Simulation summary

amorphous In-Ga-O with In:Ga = 1:5, Ga atom (bonded to 5 O; 3.00 Å from the defect) at interstitial H (charge -1; as H on metal; nearest metals Ga at 1.6 Å, Ga at 2.1 Å, In at 2.9 Å, Ga at 3.0 Å and Ga at 3.0 Å) by r²SCAN (remark: not checked against measurements; a learned potential made the glass; usually not the lowest form at this charge; without the cell's charged background, about 0.2 eV higher per unit of positive charge; with the core hole its sign may differ) → initial-state Ga 1s binding-energy shift (relative to its element's mean in the defect-free film) -0.01 eV, initial-state Ga 1s binding-energy shift (relative to the same atom without the defect) 0.02 eV
a-InGaZnO (In:Ga:Zn = 1:3:6), Ga atom (bonded to 4 O; 3.95 Å from the defect) at interstitial H (charge +1; as a hydroxyl; nearest metals Zn at 2.5 Å, Zn at 2.5 Å, Zn at 2.6 Å, Ga at 3.1 Å and In at 3.6 Å) by r²SCAN (remark: not checked against measurements; a learned potential made the glass; includes a lasting rearrangement of the glass; without the cell's charged background, about 0.2 eV higher per unit of positive charge; with the core hole its sign may differ) → initial-state Ga 1s binding-energy shift (relative to its element's mean in the defect-free film) 0.43 eV, initial-state Ga 1s binding-energy shift (relative to the same atom without the defect) 0.18 eV
amorphous In-Ga-Zn oxide (In:Ga:Zn = 2:1:1), Ga atom (bonded to 4 O; 3.04 Å from the defect) at an O vacancy (charge +2; the missing O was bonded to 1 In, 2 Ga and 1 Zn; nearest metals Ga at 2.1 Å, Ga at 2.3 Å, In at 2.7 Å, Ga at 3.0 Å and Zn at 3.0 Å) by r²SCAN (remark: not checked against measurements; a learned potential made the glass; includes a lasting rearrangement of the glass; without the cell's charged background, about 0.2 eV higher per unit of positive charge; with the core hole its sign may differ) → initial-state Ga 1s binding-energy shift (relative to its element's mean in the defect-free film) 0.04 eV, initial-state Ga 1s binding-energy shift (relative to the same atom without the defect) 0.10 eV
amorphous Ga-Zn oxide (Ga:Zn = 2:1), Ga atom (bonded to 5 O; to 4 O without the defect; 3.35 Å from the defect) at interstitial H (charge -1; as H on metal; nearest metals Ga at 1.6 Å, Zn at 1.8 Å, Zn at 3.0 Å, Ga at 3.4 Å and Ga at 3.4 Å) by r²SCAN (remark: not checked against measurements; a learned potential made the glass; usually not the lowest form at this charge; without the cell's charged background, about 0.2 eV higher per unit of positive charge; with the core hole its sign may differ) → initial-state Ga 1s binding-energy shift (relative to its element's mean in the defect-free film) -0.37 eV, initial-state Ga 1s binding-energy shift (relative to the same atom without the defect) -0.28 eV
a-InGaZnO (In:Ga:Zn = 10:1:1), Ga atom (with a share of the trapped electrons; neighbours O at 1.84, 1.86 and 1.94 Å; nearest metal In at 2.76 Å; 1.69 Å from the defect) at an O vacancy (charge 0; the missing O was bonded to 2 In, 1 Ga and 1 Zn; nearest metals In at 1.4 Å, Ga at 1.7 Å, In at 2.5 Å, Zn at 2.6 Å and In at 3.5 Å) by r²SCAN (remark: not checked against measurements; a learned potential made the glass; with the core hole its sign may differ) → initial-state Ga 1s binding-energy shift (relative to its element's mean in the defect-free film) -0.05 eV, initial-state Ga 1s binding-energy shift (relative to the same atom without the defect) 0.27 eV
amorphous Ga-Zn-O with Ga:Zn = 5:1, Ga atom (bonded to 4 O; 3.95 Å from the defect) at interstitial H (charge -1; as a hydroxyl; nearest metals Ga at 2.3 Å, Ga at 2.4 Å, Ga at 2.6 Å, Ga at 2.7 Å and Zn at 3.1 Å) by r²SCAN (remark: not checked against measurements; a learned potential made the glass; metals trap two of the electrons; without the cell's charged background, about 0.2 eV higher per unit of positive charge; with the core hole its sign may differ) → initial-state Ga 1s binding-energy shift (relative to its element's mean in the defect-free film) 0.13 eV, initial-state Ga 1s binding-energy shift (relative to the same atom without the defect) -0.09 eV
a-InGaZnO (In:Ga:Zn = 1:4:1), Ga atom (bonded to 4 O; 3.45 Å from the defect) at interstitial H (charge -1; as a hydroxyl; nearest metals Zn at 2.7 Å, In at 2.7 Å, In at 3.1 Å, Zn at 3.2 Å and Ga at 3.3 Å) by r²SCAN (remark: not checked against measurements; a learned potential made the glass; metals trap two of the electrons, and in HSE06 such forms are almost never as stable as charge +1; without the cell's charged background, about 0.2 eV higher per unit of positive charge; with the core hole its sign may differ) → initial-state Ga 1s binding-energy shift (relative to its element's mean in the defect-free film) 0.44 eV, initial-state Ga 1s binding-energy shift (relative to the same atom without the defect) 0.03 eV
a-InGaZnO (In:Ga:Zn = 1:3:2), Ga atom (bonded to 4 O; 2.81 Å from the defect) at an O vacancy holding one H (charge +1; as H on metal; the missing O was bonded to 2 In and 1 Ga; nearest metals In at 1.9 Å, In at 2.1 Å, Ga at 2.8 Å, Zn at 3.3 Å and Ga at 3.4 Å) by r²SCAN (remark: not checked against measurements; a learned potential made the glass; without the cell's charged background, about 0.2 eV higher per unit of positive charge; with the core hole its sign may differ) → initial-state Ga 1s binding-energy shift (relative to its element's mean in the defect-free film) 0.07 eV, initial-state Ga 1s binding-energy shift (relative to the same atom without the defect) 0.43 eV
a-InGaZnO (In:Ga:Zn = 4:2:3), Ga atom (bonded to 4 O; 3.39 Å from the defect) at interstitial H (charge -1; as a hydroxyl; nearest metals Zn at 2.4 Å, In at 2.7 Å, In at 2.8 Å, In at 2.8 Å and Ga at 3.4 Å) by r²SCAN (remark: not checked against measurements; a learned potential made the glass; it may ionize in a larger cell; metals trap two of the electrons, and in HSE06 such forms are almost never as stable as charge +1; includes a lasting rearrangement of the glass; without the cell's charged background, about 0.2 eV higher per unit of positive charge; with the core hole its sign may differ) → initial-state Ga 1s binding-energy shift (relative to its element's mean in the defect-free film) 0.19 eV, initial-state Ga 1s binding-energy shift (relative to the same atom without the defect) 0.02 eV
amorphous Ga-Zn oxide (Ga:Zn = 1:5), Ga atom (neighbours O at 1.82, 1.83, 1.87 and 1.89 Å; nearest metal Zn at 2.63 Å), defect-free, quenched sample 5 by r²SCAN (remark: not checked against measurements; a learned potential made the glass) → initial-state Ga 1s binding-energy shift (relative to its element's mean in the defect-free film) 0.04 eV
amorphous Ga-Zn-O with Ga:Zn = 1:1, Ga atom (with a share of the trapped electrons; neighbours O at 1.85, 1.87 and 2.02 Å; nearest metal Ga at 2.55 Å; 1.7 Å from the defect) at an O vacancy (charge 0; the missing O was bonded to 2 Ga and 1 Zn; nearest metals Ga at 1.5 Å, Ga at 1.7 Å, Ga at 3.5 Å, Ga at 3.6 Å and Zn at 3.6 Å) by r²SCAN (remark: not checked against measurements; a learned potential made the glass; includes a lasting rearrangement of the glass; with the core hole its sign may differ) → initial-state Ga 1s binding-energy shift (relative to its element's mean in the defect-free film) 0.56 eV, initial-state Ga 1s binding-energy shift (relative to the same atom without the defect) 0.18 eV
amorphous In-Ga-Zn oxide (In:Ga:Zn = 4:1:1), Ga atom (bonded to 4 O; 2.94 Å from the defect) at an O vacancy holding one H (charge -1; as H on metal; the missing O was bonded to 2 In, 1 Ga and 1 Zn; nearest metals Zn at 2.0 Å, In at 2.2 Å, In at 2.3 Å, Ga at 2.5 Å and Ga at 3.3 Å) by r²SCAN (remark: not checked against measurements; a learned potential made the glass; it may ionize in a larger cell; metals trap two of the electrons, and in HSE06 such forms are almost never as stable as charge +1; without the cell's charged background, about 0.2 eV higher per unit of positive charge; with the core hole its sign may differ) → initial-state Ga 1s binding-energy shift (relative to its element's mean in the defect-free film) -0.07 eV, initial-state Ga 1s binding-energy shift (relative to the same atom without the defect) -0.10 eV
a-InGaZnO (In:Ga:Zn = 2:3:1), Ga atom (neighbours O at 1.86, 1.86, 1.91 and 2.11 Å; H at 1.63 Å; nearest metal Zn at 2.97 Å; 1.63 Å from the defect) at an O vacancy holding one H (charge -1; as H on metal; the missing O was bonded to 1 In, 2 Ga and 1 Zn; nearest metals Ga at 1.6 Å, Ga at 1.8 Å, Zn at 2.5 Å, In at 2.8 Å and Ga at 3.3 Å) by r²SCAN (remark: not checked against measurements; a learned potential made the glass; metals trap two of the electrons, and in HSE06 such forms are almost never as stable as charge +1; without the cell's charged background, about 0.2 eV higher per unit of positive charge; with the core hole its sign may differ) → initial-state Ga 1s binding-energy shift (relative to its element's mean in the defect-free film) -0.42 eV, initial-state Ga 1s binding-energy shift (relative to the same atom without the defect) -0.42 eV
amorphous In-Ga oxide (In:Ga = 1:2), Ga atom (bonded to 4 O; 3.88 Å from the defect) (the lower in shift of 2 such) at an O vacancy holding two H (charge +2; as one H on metal and a hydroxyl; the missing O was bonded to 3 Ga; nearest metals Ga at 2.0 Å, Ga at 2.1 Å, Ga at 2.3 Å, Ga at 2.8 Å and Ga at 3.1 Å) by r²SCAN (remark: not checked against measurements; a learned potential made the glass; without the cell's charged background, about 0.2 eV higher per unit of positive charge; with the core hole its sign may differ) → initial-state Ga 1s binding-energy shift (relative to its element's mean in the defect-free film) -0.26 eV, initial-state Ga 1s binding-energy shift (relative to the same atom without the defect) 0.00 eV
amorphous In-Ga-Zn oxide (In:Ga:Zn = 1:2:1), Ga atom (bonded to 4 O; 3.68 Å from the defect) at an O vacancy (charge +2; the missing O was bonded to 1 In, 1 Ga and 1 Zn; nearest metals In at 2.1 Å, Zn at 2.3 Å, Ga at 2.6 Å, Ga at 3.7 Å and Ga at 3.9 Å) by r²SCAN (remark: not checked against measurements; a learned potential made the glass; without the cell's charged background, about 0.2 eV higher per unit of positive charge; with the core hole its sign may differ) → initial-state Ga 1s binding-energy shift (relative to its element's mean in the defect-free film) -0.20 eV, initial-state Ga 1s binding-energy shift (relative to the same atom without the defect) 0.14 eV
Ga$_2$O$_3$ in the amorphous state, Ga atom (bonded to 4 O; 3.84 Å from the defect) at an O vacancy with one H 2.5 Å away (charge -1; as H on metal; the missing O was bonded to 3 Ga; the metals nearest to the vacant site are Ga at 1.1 Å, Ga at 1.6 Å, Ga at 2.5 Å, Ga at 3.1 Å and Ga at 3.4 Å) by r²SCAN (remark: not checked against measurements; a learned potential made the glass; metals trap two of the electrons; without the cell's charged background, about 0.2 eV higher per unit of positive charge; with the core hole its sign may differ) → initial-state Ga 1s binding-energy shift (relative to its element's mean in the defect-free film) 0.15 eV, initial-state Ga 1s binding-energy shift (relative to the same atom without the defect) 0.05 eV